the aqueous cleavage of the Si-C bond of SiF3-C6H5 (a cluster model of a low-k film, as made or after a plasma) by F⁻, 3 further explicit waters, etchant at 1 mol/L, associative path | LC-ωPBE-D3(BJ)/SMD//B3LYP-D4 (remark: this method missed its lab check; the change with temperature is unreliable) | log10(k_Eyring/s⁻¹) per bond at 80 °C with 1 mol/L etchant: -5.0
Ta-O hydrolysis step in acidic wet etching of Ta2O5 (modeled by the TaO(OH)2-OTaO(OH)2 cluster) with aqueous H3O⁺, 3 extra explicit H2O, [etchant] = 1 M, hydrolysis pathway | PBE0-D3(BJ)/SMD//B3LYP-D4 (remark: this method missed its lab check; the change with temperature is unreliable; the metal has fewer neighbors than in many solids, so may react far more easily than its film; the metal may hold too few waters; ωB97M-V's barriers on metals are below measured ones; forms with a further bridge, which can be much lower, were left out) | log10(k_Eyring/s⁻¹) per bond at 80 °C with 1 mol/L etchant: 3.5 | log10(k_Eyring/s⁻¹) per bond at 160 °C with 1 mol/L etchant: 5.2
HF-induced cleavage of the Si-C bond of SiF3-C6H5 in water (cluster model of an as-deposited or plasma-treated low-k film), 3 added explicit waters, c(etchant) = 1 mol/L, along the associative path | ωB97M-V/C-PCM//B3LYP-D4 (remark: this method missed its lab check; the change with temperature is unreliable) | log10(k_Eyring/s⁻¹) per bond at 80 °C with 1 mol/L etchant: -6.4
Si–Si oxidation reaction between the HO2⁻ anion and the SiH2(SiH3)–SiH3 molecular cluster model of silicon in water, reactants plus 6 explicit H2O, etchant conc. 1 M, multistep oxidative route | r2SCAN-D4/SMD//B3LYP-D4 (remark: this method missed its lab check; the change with temperature is unreliable) | log10(k_Eyring/s⁻¹) per bond at 80 °C with 1 mol/L etchant: 6.3
the aqueous cleavage of the Si-O bond of Si(OH)2F-OSi(OH)3 (a cluster model of SiO2) by water, no further explicit waters, etchant at 1 mol/L, associative path | ωB97M-V/C-PCM//B3LYP-D4 (remark: this method missed its lab check; the change with temperature is unreliable) | decadic logarithm of the Eyring–Polanyi rate per bond in s⁻¹ at 80 °C in neat water: -7.5 | decadic logarithm of the Eyring–Polanyi rate per bond in s⁻¹ at 160 °C in neat water: -4.7
aq. Br2 oxidation of GeH2(OH)-TeGeH3 (Ge-Te bond, GeTe cluster model), reactants plus 3 explicit H2O, etchant conc. 1 M, multistep oxidative route | ωB97M-V/C-PCM//B3LYP-D4 (remark: this method missed its lab check; the change with temperature is unreliable) | log10(k_Eyring/s⁻¹) per bond at 80 °C with 1 mol/L etchant: 5.9
Si–Si oxidation reaction between the ClO⁻ anion and the Si(SiH3)2F–SiH3 molecular cluster model of silicon in water, reactants plus 3 explicit H2O, etchant conc. 1 M, multistep oxidative route | LC-ωPBE-D3(BJ)/SMD//B3LYP-D4 (remark: this method missed its lab check; the change with temperature is unreliable; rough, as its top isn't a saddle; only the oxidant's O transfer was searched, and its Cl transfer may be much faster) | log10(k_Eyring/s⁻¹) per bond at 80 °C with 1 mol/L etchant: 2.7
H3PO4-mediated Si–N bond breaking with H3O⁺ participation in the Si(NHSiH3)2F-NHSiH3 cluster model of SiN_x in aqueous media, extra explicit H2O: 3, etchant: 1 mol/L, preassociated, mechanism: associative | r2SCAN-D4/SMD//B3LYP-D4 (remark: this method missed its lab check; the change with temperature is unreliable; ωB97M-V's Si-N barriers are far below those from measured etch rates) | base-10 logarithm of the per-bond Eyring rate in s⁻¹ at 80 °C and a pre-associated etchant concentration of 1 mol L⁻¹: 6.4 | base-10 logarithm of the per-bond Eyring rate in s⁻¹ at 160 °C and a pre-associated etchant concentration of 1 mol L⁻¹: 5.8